DFT results

At the r2SCAN+rVV10 level, AlRbTe2 in I4/mcm shows a net moment of 0.0 μB per atom.
According to r2SCAN+rVV10, BiCa2 in I4/mmm has a net moment of 0.0 μB per atom.
According to r2SCAN+rVV10, InAgTe2 in Pmc21 has a net moment of 0.0 μB per atom.
According to PBEsol, TaSbO4 in Cc has a net moment of 0.0 μB per atom.
According to r2SCAN, Pt2Tl in P63/mmc has a net moment of 0.0 μB per atom.
At the r2SCAN level, Pd4SrB in Pnma shows a net moment of 0.0 μB per atom.
According to r2SCAN+D4, AlCdCl4 in P-1 has a net moment of 0.0 μB per atom.
According to r2SCAN, YTlS2 in R-3m has a net moment of 0.0 μB per atom.
According to r2SCAN+rVV10, CuTlTe in P213 has a net moment of 0.0 μB per atom.
According to PBE, AlRe3Nb3Si2 in P-62m has a net moment of 0.0 μB per atom.
At the r2SCAN level, PtMgGe in F-43m shows a net moment of 0.0 μB per atom.
At the r2SCAN+rVV10 level, Cr6InTl3Rb2O24 in P-3 shows a net moment of 0.0 μB per atom.